Computed values

- adsorbed 6-atom Bi cluster on hydroxylated monoclinic-phase HfO₂(-111) carrying 2.3 terminal and 2.3 bridging OH per nm², most stable structure located, not reacted with the substrate: r2SCAN+rVV10 (remark: this method missed its lab check) E_b/n relative to isolated adatoms (positive = attractive) 1.47 eV, energy required to detach a single atom from the cluster onto the bare surface as an isolated adatom 1.74 eV, cohesive energy per atom of the adsorbed cluster, including its bonding to the surface, vs. free atoms (positive = bound) 2.14 eV, fragmentation energy into adsorbed clusters of 4 and 2 atoms 0.66 eV, fragmentation energy into adsorbed clusters of 3 and 3 atoms 1.55 eV